Calculated properties

C4P2F12 in P21/c, (11-2)-oriented surface by r²SCAN+rVV10 => γ_surf 0.10 J m⁻²
AgMgGaTe3 in Cm by r²SCAN+rVV10 => formation energy per atom -0.51 eV per atom
Sc7VB16 in P6/mmm by r2SCAN => net magnetization 0.00 μ_B/atom
Hg3BeS4 in I-42m by PBEsol => formation energy per atom -0.39 eV per atom
YNbO4 in P2/c by HSE06 => formation energy per atom -3.30 eV per atom
Pt7Ag in Fm-3m by r2SCAN => D_calc 19.82 g/cc, ΔE vs. competing phases 6 meV per atom, E_coh 5.32 eV per atom, DOS at the Fermi level 1.25 per eV per atom
Ba16Sn7CS32 in P1 by an optimally tuned hybrid with r²SCAN's spin-orbit coupling => theoretical band-gap energy 3.62 eV
Ca11Bi10 in I4/mmm by r²SCAN+rVV10 => formation energy per atom -0.98 eV per atom
Ho2Pd2Pb in P4/mbm by r2SCAN => bulk modulus B0 94 GPa
MgZnSe2 in Pmn21 by r²SCAN+rVV10 => mean atomic volume 24.2 Å³/atom
Ni4In in I4/m by r2SCAN => mean atomic volume 12.3 Å³/atom
Tm3As2S in Immm by r2SCAN => bulk modulus B0 93 GPa